Simulation summary

crystal  space group  case  functional  remark  most stable charge state (at the core, Fermi level at mid-gap) [e]  most stable charge state (in the bulk, Fermi level at mid-gap) [e]  transition level above the bulk valence band (+2/+1, at the core) [eV]  transition level above the bulk valence band (+1/0, at the core) [eV]  transition level above the bulk valence band (+3/+2, in the bulk) [eV]  transition level above the bulk valence band (+2/+1, in the bulk) [eV]
Si  Fd3̄m  hafnium interstitial at the 30° Shockley partial, Burgers vector 1/6⟨112⟩, line along ⟨110⟩, glide plane (111), core structure: glide set, with its core atoms paired along the line, one defect per 15.4 Å of line  HSE06 on r2SCAN geometries  not checked against measurements  1  1  0.39  0.70  0.07  0.25